DFT results

Calculations on the N dopant at the O site of amorphous Ga-Zn-O with cation ratio Ga:Zn = 5:1 (at an O site originally bonded to Ga at 1.81 Å, Ga at 1.92 Å, Zn at 2.02 Å) with HSE06 (remark: a learned potential made the glass; not checked against measurements, and a related check on crystals missed; the RPA puts such levels lower in energy; one site in one model) yield a (+1/-1) defect level below the bottom of the conduction band of 1.52 eV.